When Mo diffusion along the coincidence interface of Cu(111) with β-Si3N4(0001) (matched at 9:1 surface cells, rotated by 0°, Si3N4 strained by -0.3% and -0.3%) is calculated with DFT-PBEsol (remark: the same calculation in r2SCAN missed its lab check; an idealized interface), the activation energy for migration of the Mo–vacancy pair on Cu sites along [-101] is 1.41 eV, the activation energy for migration of the Mo–vacancy pair on Cu sites along [1-21] is 1.41 eV, the Em of the Mo interstitial/interstitialcy along [-101] is 1.82 eV and the Em of the Mo interstitial/interstitialcy along [1-21] is 1.82 eV.